{"formula": "fluorite-type MgF2", "sg": "Fm-3m", "case": "at 4 GPa", "xc": "PBEsol", "lattice constant a [Å]": 4.871, "density [g/cm³]": 3.580, "mean distance to the nearest neighbour [Å]": 2.109, "shortest distance from Mg to its first shell of neighbours [Å]": 2.109, "longest distance from Mg to its first shell of neighbours [Å]": 2.109, "change in volume [%]": -3.161, "measured": "MgF2 (tetragonal, P42/mnm) at ambient pressure: density 3.177 g/cm³ (single crystal, 298 K)"}
{"formula": "ordered W0.5Mo0.5Ru3", "sg": "P-6m2, #187", "xc": "MACE-MPA-0 (machine-learned potential)", "shear modulus (Hill average) [GPa]": 161.8, "Young's modulus (Hill average) [GPa]": 416.0, "elastic constant C11 [GPa]": 539.2, "elastic constant C12 [GPa]": 186.0, "elastic constant C13 [GPa]": 212.0, "elastic constant C33 [GPa]": 620.1}
{"formula": "Al3Ta3N8", "sg": "P-6", "case": "at 10 GPa", "xc": "LDA", "remark": "doubtful", "hole mass (harmonic mean over directions) [m_e]": 1.404}
{"formula": "KLaO6Ti2", "sg": "Fm-3m, #225", "xc": "PBE", "volume [Å³/atom]": 12.2}
{"formula": "C2TaZr", "sg": "P-6m2, #187", "case": "at 6 GPa", "xc": "PBE", "density [g/cm³]": 8.929, "mean distance to the nearest neighbour [Å]": 2.167, "mean distance from the C site to its 4 nearest neighbours [Å]": 2.190}
{"formula": "BiKO6Sn2", "sg": "C2/m, #12", "xc": "PBE", "remark": "without LO-TO splitting", "top optical phonon [cm-1]": 691}
{"formula": "ordered Sc0.5Ga0.5N", "sg": "P4/mmm, #123", "xc": "PBEsol", "elastic constant C44 [GPa]": 153.4}
{"formula": "ordered ZnSe0.8Te0.2", "sg": "I-4m2, #119", "case": "+2% biaxial strain in the (100) plane, other dimensions held", "xc": "PBE", "mean distance to the nearest neighbour [Å]": 2.539, "shortest distance from Te to its first shell of neighbours [Å]": 2.657, "longest distance from Te to its first shell of neighbours [Å]": 2.669}